{"formula": "Ba2CoN2", "sg": "#139", "xc": "r²SCAN", "remark": "doubtful", "M_orb for the most magnetic atomic species [μB]": 0.107}
{"formula": "cobalt metal", "sg": "#225", "xc": "DFT-LDA", "M_orb for the most magnetic atomic species [μB]": 0.080}
{"formula": "NiAu(001) surface", "sg": "#129", "case": "20.8 Å film", "xc": "r²SCAN+rVV10", "remark": "doubtful", "M_orb for the most magnetic atomic species [μB]": 0.066}
{"formula": "CrAl3", "sg": "P63/mmc", "case": "(0001) surface, 9.1 Å film", "xc": "r²SCAN", "remark": "doubtful", "M_orb for the most magnetic atomic species [μB]": -0.004}
{"formula": "V4Co3Os", "sg": "#229", "xc": "r²SCAN", "M_orb for the most magnetic atomic species [μB]": 0.044, "ν (Hill average)": 0.323, "longitudinal sound velocity v_l (polycrystalline) [km s⁻¹]": 6.138, "speed of sound (shear waves, polycrystal) [km s⁻¹]": 3.138, "θ_D from the mean sound velocity [K]": 450.7}
{"formula": "rock-salt CrN", "sg": "Fm-3m", "xc": "GGA-PBEsol", "remark": "not the ground state", "M_orb for the most magnetic atomic species [μB]": -0.035}
{"formula": "ordered Na0.5Li0.5MnCl3", "sg": "#146", "xc": "DFT-LDA", "M_orb for the most magnetic atomic species [μB]": 0.004, "mixing energy relative to NaMnCl3 and LiMnCl3 in the R-3 structure [meV atom⁻¹]": 4.465, "ν (Hill average)": 0.330, "longitudinal sound velocity v_l (polycrystalline) [km s⁻¹]": 4.474, "speed of sound (shear waves, polycrystal) [km s⁻¹]": 2.255, "θ_D from the mean sound velocity [K]": 277.6}
{"formula": "Co11Pb4Si", "sg": "#221", "xc": "r²SCAN", "remark": "doubtful", "M_orb for the most magnetic atomic species [μB]": 0.055}
{"formula": "Cr4Ru8BeSn3", "sg": "#221", "xc": "r²SCAN", "remark": "not the ground state", "M_orb for the most magnetic atomic species [μB]": -0.002, "mixing energy relative to CrRu2Sn and CrRu2Be in the Fm-3m structure [meV atom⁻¹]": 55.96, "ν (Hill average)": 0.282, "longitudinal sound velocity v_l (polycrystalline) [km s⁻¹]": 5.825, "speed of sound (shear waves, polycrystal) [km s⁻¹]": 3.211, "θ_D from the mean sound velocity [K]": 440.1}
{"formula": "Fe5Co2Rh", "sg": "#139", "xc": "r²SCAN", "M_orb for the most magnetic atomic species [μB]": 0.055, "mixing energy relative to Fe5Rh3 and Fe5Co3 in the Im-3m structure [meV atom⁻¹]": 18.62, "ν (Hill average)": 0.270, "longitudinal sound velocity v_l (polycrystalline) [km s⁻¹]": 6.398, "speed of sound (shear waves, polycrystal) [km s⁻¹]": 3.591, "θ_D from the mean sound velocity [K]": 519.4}
{"formula": "Fe2Te", "sg": "#164", "case": "sheet, 2 layers", "xc": "r²SCAN+rVV10", "remark": "doubtful", "M_orb for the most magnetic atomic species [μB]": 0.071}
{"formula": "NiPt", "sg": "I41/amd", "xc": "DFT-LDA", "M_orb for the most magnetic atomic species [μB]": -0.014}
{"formula": "Mn2SSe2", "sg": "R-3m", "xc": "DFT-LDA", "M_orb for the most magnetic atomic species [μB]": 0.020, "ν (Hill average)": 0.280}
{"formula": "ScMnFeCoC", "sg": "Pmmm", "xc": "r²SCAN", "remark": "doubtful", "M_orb for the most magnetic atomic species [μB]": 0.033, "mixing energy relative to ScMnCo2C and ScMnFe2C in the P4/mmm structure [meV atom⁻¹]": 19.12}
{"formula": "manganese disulphide", "sg": "#166", "xc": "rVV10", "M_orb for the most magnetic atomic species [μB]": 0.002}